DFT (LDA) predicts that Mo3Sb7 (Im-3m, cubic) (remark: doubtful) has a density of states within about 0.4 eV of the Fermi level of 0.723 states/eV per atom. rev-vdW-DF2 predicts that Mo2ReS6 (Cm, monoclinic) (remark: doubtful) has a density of states within about 0.4 eV of the Fermi level of 0.417 states/eV per atom. DFT (PBEsol) predicts that a neutral niobium vacancy (next to 12 Co and 4 Nb) in Co8Nb3Ti (P-4m2, tetragonal) (simulation box of 24 atoms) has a density of states within about 0.4 eV of the Fermi level of 1.415 states/eV per atom. DFT (PBE) gives neutral titanium on the tin site in CSnTi2 MAX phase (P63/mmc, hexagonal) (simulation box of 32 atoms) a density of states within about 0.4 eV of the Fermi level of 0.575 states/eV per atom. DFT (PBE) gives a (11-20) slab of AsTi (P63/mmc, hexagonal) (film thickness 5.4 Å) a density of states within about 0.4 eV of the Fermi level of 0.716 states/eV per atom. DFT (LDA) predicts that Hf6S6Te5Se (P31m) has a density of states within about 0.4 eV of the Fermi level of 0.258 states/eV per atom. DFT (PBE) predicts that substitutional antimony on the niobium site in CNNb2 (P-6m2, hexagonal) (5.56% Sb doping) has a density of states within about 0.4 eV of the Fermi level of 0.476 states/eV per atom. rev-vdW-DF2 gives MoS2TaTe2 (P-6m2, hexagonal) (remark: doubtful) a density of states within about 0.4 eV of the Fermi level of 0.565 states/eV per atom.